Task: estimate the DFT (r2SCAN) result for CuMnNiPt (#216).
Answer: d_NN(Mn–Ni) 2.56 angstrom, d_NN(Mn–Pt) 2.56 angstrom and d_NN(Ni–Cu) 2.56 angstrom

Q: What does DFT (r2SCAN) give for MgPdTe (#62)?
A: The d_NN(Mg–Pd) is 2.67 angstrom and the d_NN(Pd–Te) is 2.78 angstrom.

Task: estimate the r²SCAN+rVV10 result for BaCe2Se3 (P-3m1).
Answer: d_NN(Ce–Se) 3.02 angstrom and d_NN(Ba–Se) 3.24 angstrom

Task: estimate the DFT (r2SCAN) result for K2LiNbO4 (P21/c).
Answer: d_NN(Nb–O) 1.84 angstrom, d_NN(Li–O) 1.92 angstrom and d_NN(K–O) 2.55 angstrom

Task: estimate the DFT (r2SCAN) result for Ga4IrPd2Sr (#166).
Answer: d_NN(Pd–Ga) 2.59 angstrom, d_NN(Ir–Ga) 2.61 angstrom and d_NN(Sr–Ga) 3.23 angstrom

Q: What does DFT (r2SCAN) give for GdPS4 (I41/acd)?
A: The d_NN(P–S) is 2.04 angstrom and the d_NN(Gd–S) is 2.85 angstrom.

Q: What does r²SCAN+rVV10 give for B2CaH14N2 (#60)?
A: The d_NN(N–H) is 1.02 angstrom, the d_NN(B–H) is 1.22 angstrom and the d_NN(Ca–H) is 2.37 angstrom.

Task: estimate the r²SCAN+rVV10 result for C18H18CoN4O6 (#2).
Answer: d_NN(H–O) 0.97 angstrom, d_NN(N–H) 1.02 angstrom, d_NN(H–C) 1.08 angstrom, d_NN(C–O) 1.26 angstrom, d_NN(N–C) 1.32 angstrom and d_NN(Co–O) 2.07 angstrom

Q: What does DFT (r2SCAN) give for Mg4PbSi (#123)?
A: The d_NN(Mg–Si) is 2.80 angstrom and the d_NN(Mg–Pb) is 2.90 angstrom.

Task: estimate the DFT (r2SCAN) result for Ca2Pt3InGa4 (P-4m2).
Answer: d_NN(Pt–Ga) 2.46 angstrom, d_NN(In–Ga) 2.66 angstrom and d_NN(Ca–Ga) 3.23 angstrom

Task: estimate the DFT (r2SCAN) result for cubic double perovskite MgO6Sr2Te (#225).
Answer: d_NN(Te–O) 1.91 angstrom, d_NN(Mg–O) 2.05 angstrom and d_NN(Sr–O) 2.80 angstrom

Task: estimate the DFT (r2SCAN) result for Ba2IrZn (#38).
Answer: d_NN(Ir–Zn) 2.51 angstrom, d_NN(Ba–Ir) 3.17 angstrom and d_NN(Ba–Zn) 3.24 angstrom

Task: estimate the DFT (r2SCAN) result for MoSi2-type Zr2Pd (I4/mmm).
Answer: d_NN(Zr–Pd) 2.90 angstrom

Q: What does DFT (r2SCAN) give for BaGe2IrRh (#119)?
A: The d_NN(Ir–Ge) is 2.44 angstrom, the d_NN(Rh–Ge) is 2.44 angstrom and the d_NN(Ba–Ge) is 3.46 angstrom.

Task: estimate the r²SCAN+rVV10 result for H7NO8P2Zn (#14).
Answer: d_NN(H–O) 1.01 angstrom, d_NN(N–H) 1.02 angstrom, d_NN(P–O) 1.51 angstrom and d_NN(Zn–O) 1.91 angstrom

Task: estimate the r²SCAN+U result for F6MoRb3 (#14).
Answer: d_NN(Mo–F) 2.07 angstrom and d_NN(Rb–F) 2.70 angstrom

Q: What does DFT (r2SCAN) give for BaCaZn2Sn2 (P-3m1)?
A: The d_NN(Zn–Sn) is 2.68 angstrom, the d_NN(Ca–Zn) is 3.24 angstrom and the d_NN(Ba–Sn) is 3.63 angstrom.

Q: What does DFT (r2SCAN) give for TiIrAu (C2/m)?
A: The d_NN(Ti–Ir) is 2.54 angstrom and the d_NN(Ti–Au) is 2.82 angstrom.

Q: What does DFT (r2SCAN) give for AgAu6Sb (#69)?
A: The nearest-neighbour spacing d(Au–Au) is 2.89 angstrom, the d_NN(Ag–Au) is 2.96 angstrom and the d_NN(Au–Sb) is 2.96 angstrom.

Task: estimate the DFT (r2SCAN) result for C5Ni2Yb4 (#25).
Answer: nearest-neighbour spacing d(C–C) 1.36 angstrom, d_NN(Ni–C) 1.92 angstrom and d_NN(Yb–C) 2.36 angstrom

Task: estimate the DFT (r2SCAN) result for Mg6Ir5Cu (Cmmm).
Answer: d_NN(Mg–Ir) 2.65 angstrom and d_NN(Mg–Cu) 2.68 angstrom

Q: What does DFT (r2SCAN) give for LaPt2InSi (P4/nmm)?
A: The d_NN(Pt–Si) is 2.36 angstrom, the d_NN(Pt–In) is 2.82 angstrom and the d_NN(La–Pt) is 3.24 angstrom.

Q: What does r²SCAN+rVV10 give for CsSrPS4 (P21/m)?
A: The d_NN(P–S) is 2.03 angstrom, the d_NN(Sr–S) is 2.98 angstrom and the d_NN(Cs–S) is 3.51 angstrom.

Q: What does DFT (r2SCAN) give for BaY(BO3)2 (C2/c)?
A: The d_NN(B–O) is 1.36 angstrom, the d_NN(Y–O) is 2.27 angstrom and the d_NN(Ba–O) is 2.68 angstrom.

Q: What does r²SCAN+rVV10 give for AlHS2 (#6)?
A: The d_NN(H–S) is 1.39 angstrom and the d_NN(Al–S) is 2.22 angstrom.

Q: What does DFT (r2SCAN) give for BaCu2Pt3 (#191)?
A: The d_NN(Pt–Cu) is 2.60 angstrom and the d_NN(Ba–Cu) is 3.19 angstrom.

Q: What does DFT (r2SCAN) give for LiNdTi2O6 (Pmc21)?
A: The d_NN(Ti–O) is 1.82 angstrom, the d_NN(Li–O) is 2.06 angstrom and the d_NN(Nd–O) is 2.37 angstrom.

Task: estimate the r²SCAN+rVV10 result for K3Ag2PbCl9 (P-3m1).
Answer: d_NN(Ag–Cl) 2.56 angstrom, d_NN(Pb–Cl) 2.67 angstrom and d_NN(K–Cl) 3.32 angstrom

Task: estimate the DFT (r2SCAN) result for CuIr5Zn6 (#65).
Answer: d_NN(Ir–Zn) 2.56 angstrom and d_NN(Cu–Zn) 2.58 angstrom

Q: What does r²SCAN+rVV10 give for C16H12N2O2 (#14)?
A: The d_NN(H–O) is 1.01 angstrom, the d_NN(C–H) is 1.08 angstrom, the d_NN(C–N) is 1.32 angstrom, the d_NN(C–O) is 1.34 angstrom and the nearest-neighbour spacing d(C–C) is 1.38 angstrom.

Q: What does DFT (r2SCAN) give for LaY2MgAu4 (R-3m)?
A: The d_NN(Mg–Au) is 2.78 angstrom, the d_NN(Y–Au) is 2.96 angstrom and the d_NN(La–Au) is 3.15 angstrom.

Task: estimate the DFT (r2SCAN) result for Al2BRh6 (#225).
Answer: d_NN(Rh–B) 2.01 angstrom and d_NN(Rh–Al) 2.76 angstrom